DFT results

DFT-r2SCAN gives Ru3Co2Rh3 in Pmm2 (+4.5% shear strain between [010] and [001]) a net magnetic moment μ of 0.59 μB per atom. PET-OMat-S (machine-learned potential) predicts that BaGe2O5 in C2/m has a softest optical mode frequency at q = 0 (negative if unstable) of 51.79 cm⁻¹.